DFT results

Crystal & Symmetry & Functional & Result \\
\hline
monoclinic ThWO4(TeO3) & No. 14 & r2SCAN & per-axis rms displacement of Th atoms from equilibrium at 298 K 0.073 Å; per-axis rms displacement of W atoms from equilibrium at 298 K 0.068 Å; per-axis rms displacement of Te atoms from equilibrium at 298 K 0.077 Å; per-axis rms displacement of O atoms from equilibrium at 298 K 0.098 Å \\
monoclinic MnCrVS4 & No. 8 & r2SCAN & per-axis rms displacement of Mn atoms from equilibrium at 298 K 0.088 Å; per-axis rms displacement of Cr atoms from equilibrium at 298 K 0.075 Å; per-axis rms displacement of V atoms from equilibrium at 298 K 0.078 Å; per-axis rms displacement of S atoms from equilibrium at 298 K 0.080 Å \\
monoclinic MgMnP2O7 & No. 5 & r2SCAN+U & per-axis rms displacement of Mg atoms from equilibrium at 298 K 0.077 Å; per-axis rms displacement of Mn atoms from equilibrium at 298 K 0.097 Å; per-axis rms displacement of P atoms from equilibrium at 298 K 0.064 Å; per-axis rms displacement of O atoms from equilibrium at 298 K 0.092 Å \\
monoclinic ZnGa2Se2S2 & No. 5 & r2SCAN & per-axis rms displacement of Zn atoms from equilibrium at 298 K 0.109 Å; per-axis rms displacement of Ga atoms from equilibrium at 298 K 0.097 Å; per-axis rms displacement of Se atoms from equilibrium at 298 K 0.096 Å; per-axis rms displacement of S atoms from equilibrium at 298 K 0.097 Å \\
orthorhombic NH4F·NH3 & No. 29 & r2SCAN+rVV10 & per-axis rms displacement of N atoms from equilibrium at 298 K 0.189 Å; per-axis rms displacement of H atoms from equilibrium at 298 K 0.225 Å; per-axis rms displacement of F atoms from equilibrium at 298 K 0.179 Å \\
monoclinic SrAg2GeSe2S2 & No. 5 & r2SCAN & per-axis rms displacement of Ag atoms from equilibrium at 298 K 0.169 Å; per-axis rms displacement of Sr atoms from equilibrium at 298 K 0.143 Å; per-axis rms displacement of Ge atoms from equilibrium at 298 K 0.104 Å; per-axis rms displacement of Se atoms from equilibrium at 298 K 0.119 Å; per-axis rms displacement of S atoms from equilibrium at 298 K 0.124 Å \\
trigonal BaCoOsO6 & No. 149 & r2SCAN+U & per-axis rms displacement of Ba atoms from equilibrium at 298 K 0.100 Å; per-axis rms displacement of Co atoms from equilibrium at 298 K 0.075 Å; per-axis rms displacement of Os atoms from equilibrium at 298 K 0.072 Å; per-axis rms displacement of O atoms from equilibrium at 298 K 0.098 Å \\
triclinic MnIn2SeS3 & No. 1 & r2SCAN+rVV10 & per-axis rms displacement of Mn atoms from equilibrium at 298 K 0.125 Å; per-axis rms displacement of In atoms from equilibrium at 298 K 0.120 Å; per-axis rms displacement of Se atoms from equilibrium at 298 K 0.118 Å; per-axis rms displacement of S atoms from equilibrium at 298 K 0.120 Å \\
trigonal MgIrF6 & No. 149 & r2SCAN & per-axis rms displacement of Mg atoms from equilibrium at 298 K 0.087 Å; per-axis rms displacement of Ir atoms from equilibrium at 298 K 0.075 Å; per-axis rms displacement of F atoms from equilibrium at 298 K 0.108 Å \\
CdZnTe2 & Cm & r2SCAN+rVV10 & per-axis rms displacement of Cd atoms from equilibrium at 298 K 0.148 Å; per-axis rms displacement of Zn atoms from equilibrium at 298 K 0.136 Å; per-axis rms displacement of Te atoms from equilibrium at 298 K 0.122 Å \\
Ti3TaC4 & Cmmm & r2SCAN & per-axis rms displacement of Ti atoms from equilibrium at 298 K 0.052 Å; per-axis rms displacement of Ta atoms from equilibrium at 298 K 0.047 Å; per-axis rms displacement of C atoms from equilibrium at 298 K 0.056 Å \\
trigonal AgCuF6 & No. 149 & r2SCAN & per-axis rms displacement of Ag atoms from equilibrium at 298 K 0.073 Å; per-axis rms displacement of Cu atoms from equilibrium at 298 K 0.074 Å; per-axis rms displacement of F atoms from equilibrium at 298 K 0.105 Å \\
monoclinic MgGeF4 & No. 5 & r2SCAN+rVV10 & per-axis rms displacement of Mg atoms from equilibrium at 298 K 0.109 Å; per-axis rms displacement of Ge atoms from equilibrium at 298 K 0.128 Å; per-axis rms displacement of F atoms from equilibrium at 298 K 0.134 Å \\
ZnBeTe2 & Cm & r2SCAN+rVV10 & per-axis rms displacement of Zn atoms from equilibrium at 298 K 0.112 Å; per-axis rms displacement of Be atoms from equilibrium at 298 K 0.108 Å; per-axis rms displacement of Te atoms from equilibrium at 298 K 0.094 Å \\
tetragonal PtVO4 & No. 109 & r2SCAN & per-axis rms displacement of Pt atoms from equilibrium at 298 K 0.044 Å; per-axis rms displacement of V atoms from equilibrium at 298 K 0.059 Å; per-axis rms displacement of O atoms from equilibrium at 298 K 0.067 Å \\
monoclinic AgCuIn2Te2Se2 & No. 5 & r2SCAN+rVV10 & per-axis rms displacement of Ag atoms from equilibrium at 298 K 0.174 Å; per-axis rms displacement of Cu atoms from equilibrium at 298 K 0.153 Å; per-axis rms displacement of In atoms from equilibrium at 298 K 0.127 Å; per-axis rms displacement of Te atoms from equilibrium at 298 K 0.124 Å; per-axis rms displacement of Se atoms from equilibrium at 298 K 0.124 Å \\
orthorhombic barium chlorate (Ba(ClO3)2) & No. 43 & r2SCAN & per-axis rms displacement of Ba atoms from equilibrium at 298 K 0.114 Å; per-axis rms displacement of Cl atoms from equilibrium at 298 K 0.140 Å; per-axis rms displacement of O atoms from equilibrium at 298 K 0.183 Å \\
orthorhombic MgMn3Se4 & No. 31 & r2SCAN+rVV10 & per-axis rms displacement of Mg atoms from equilibrium at 298 K 0.135 Å; per-axis rms displacement of Mn atoms from equilibrium at 298 K 0.134 Å; per-axis rms displacement of Se atoms from equilibrium at 298 K 0.125 Å \\
rhombohedral CaBi2TiO6 & No. 146 & r2SCAN & per-axis rms displacement of Ca atoms from equilibrium at 298 K 0.093 Å; per-axis rms displacement of Bi atoms from equilibrium at 298 K 0.098 Å; per-axis rms displacement of Ti atoms from equilibrium at 298 K 0.081 Å; per-axis rms displacement of O atoms from equilibrium at 298 K 0.105 Å \\
Mn2CrSe3S & Cm & r2SCAN & per-axis rms displacement of Mn atoms from equilibrium at 298 K 0.105 Å; per-axis rms displacement of Cr atoms from equilibrium at 298 K 0.088 Å; per-axis rms displacement of Se atoms from equilibrium at 298 K 0.093 Å; per-axis rms displacement of S atoms from equilibrium at 298 K 0.098 Å \\
MnAlCr2Se6 & R3 & r2SCAN & per-axis rms displacement of Mn atoms from equilibrium at 298 K 0.091 Å; per-axis rms displacement of Al atoms from equilibrium at 298 K 0.099 Å; per-axis rms displacement of Cr atoms from equilibrium at 298 K 0.083 Å; per-axis rms displacement of Se atoms from equilibrium at 298 K 0.088 Å \\
monoclinic Cu2HgSnSe2S2 & No. 5 & r2SCAN & per-axis rms displacement of Cu atoms from equilibrium at 298 K 0.139 Å; per-axis rms displacement of Hg atoms from equilibrium at 298 K 0.150 Å; per-axis rms displacement of Sn atoms from equilibrium at 298 K 0.101 Å; per-axis rms displacement of Se atoms from equilibrium at 298 K 0.108 Å; per-axis rms displacement of S atoms from equilibrium at 298 K 0.108 Å \\
RbLiMoO4 & Cc & r2SCAN & per-axis rms displacement of Rb atoms from equilibrium at 298 K 0.155 Å; per-axis rms displacement of Li atoms from equilibrium at 298 K 0.137 Å; per-axis rms displacement of Mo atoms from equilibrium at 298 K 0.111 Å; per-axis rms displacement of O atoms from equilibrium at 298 K 0.160 Å \\
Cu2HgSnTe3Se & Cm & r2SCAN+rVV10 & per-axis rms displacement of Cu atoms from equilibrium at 298 K 0.141 Å; per-axis rms displacement of Hg atoms from equilibrium at 298 K 0.157 Å; per-axis rms displacement of Sn atoms from equilibrium at 298 K 0.112 Å; per-axis rms displacement of Te atoms from equilibrium at 298 K 0.116 Å; per-axis rms displacement of Se atoms from equilibrium at 298 K 0.116 Å \\